Calculated properties

compound, space group, case, theory, lattice constant a [Å], lattice constant c [Å], density [g/cm³], mean distance to the nearest neighbour [Å], shortest distance from Ti to its first shell of neighbours [Å], longest distance from Ti to its first shell of neighbours [Å]
TiZnGa2, P4/mmm, +0.5% strain applied along the [001] axis, PBE, 3.967, 3.906, 6.826, 2.784, 2.784, 2.805